Computed values

r2SCAN meta-GGA run on luzonite Ga3AlAs4 in P-43m, interstitial O, an ordered alloy finished: nearest-neighbor O-Al distance (charge state -2) = 1.84 Å